r2SCAN+U and HSE06 run on cubic perovskite potassium trifluoromanganate finished: frequency of the most intense IR-active phonon = 418 cm⁻¹, absolute infrared intensity of the most intense band = 580 km/mol, total IR intensity = 1104 km/mol, ωLO,max = 505 cm⁻¹
r2SCAN+U run on triclinic V4O7F5 (P1) finished: energy above the convex hull = 11 meV per atom, density = 3.45 g/cm^3